Simulation summary

| Crystal | System | Method | Remark | NQCC C_Q for ¹⁷O [MHz] | η (EFG) |
|---|---|---|---|---|---|
| amorphous In-Ga-Zn oxide (In:Ga:Zn = 5:1:3) | O atom (bonded to 1 In and 3 Zn; 3.78 Å from the defect) at an O vacancy holding one H (charge -1; as H on metal; the missing O was bonded to 1 In, 1 Ga and 1 Zn; nearest metals Zn at 1.5 Å, In at 2.1 Å, Ga at 2.5 Å, Zn at 3.3 Å and Zn at 3.4 Å) | r2SCAN | such values missed their lab check; a learned potential made the glass; it may ionize in a larger cell; metals trap two of the electrons, and in HSE06 such forms are almost never as stable as charge +1; the sign means little, as η is near 1 | -1.41 | 0.94 |
| amorphous indium gallium zinc oxide with an atomic ratio of In:Ga:Zn = 2:1:3 | O atom (bonded to 2 In, 1 Ga and 1 Zn; 3.77 Å from the defect) at interstitial H (charge +1; as a hydroxyl; nearest metals Zn at 2.2 Å, Zn at 2.4 Å, Zn at 2.4 Å, Zn at 2.5 Å and Zn at 3.2 Å) | r2SCAN | such values missed their lab check; a learned potential made the glass; includes a lasting rearrangement of the glass | -3.55 | 0.62 |
| amorphous Ga-Zn mixed oxide with a molar Ga-to-Zn ratio of 2:1 | O atom (bonded to 2 Ga and 1 Zn; 3.26 Å from the defect) at an O vacancy (charge +2; the missing O was bonded to 2 Ga and 1 Zn; nearest metals Ga at 1.9 Å, Ga at 2.0 Å, Zn at 2.0 Å, Zn at 3.2 Å and Ga at 3.3 Å) | r2SCAN | such values missed their lab check; a learned potential made the glass; includes a lasting rearrangement of the glass | 4.76 | 0.30 |
| amorphous In-Zn mixed oxide with a molar In-to-Zn ratio of 5:1 | O atom (neighbours In at 2.10 Å (which has 5 O), In at 2.12 Å (5 O), In at 2.30 Å (6 O), In at 2.31 Å (5 O); 2.43 Å from the defect) at an O vacancy (charge 0; the missing O was bonded to 4 In; nearest metals In at 1.9 Å, In at 2.3 Å, In at 2.5 Å, In at 2.7 Å and Zn at 3.1 Å) | r2SCAN | such values missed their lab check; a learned potential made the glass; it may ionize in a larger cell | 2.43 | 0.01 |